Simulation summary

At the scalar-relativistic CCSD(T) level, an isolated pair of neutral He and Cs atoms (lowest electronic state found, relative to the separate atoms) (remark: not checked against measurements) shows an interaction energy at a separation of 0.45 Å of 367.4 eV, an interaction energy at a separation of 0.5 Å of 283.4 eV, an interaction energy at a separation of 0.6 Å of 174.3 eV, an interaction energy at a separation of 0.7 Å of 109.9 eV, an interaction energy at a separation of 0.8 Å of 71.28 eV and an interaction energy at a separation of 0.9 Å of 47.94 eV.